[r2SCAN] Fe₆Co₄NiPt in C2/m (remark: doubtful: it includes the strain energy of another functional's geometry): mixing energy relative to Fe₃Co₂Ni and Fe₃Co₂Pt in the Cmmm structure = 0.451 meV atom⁻¹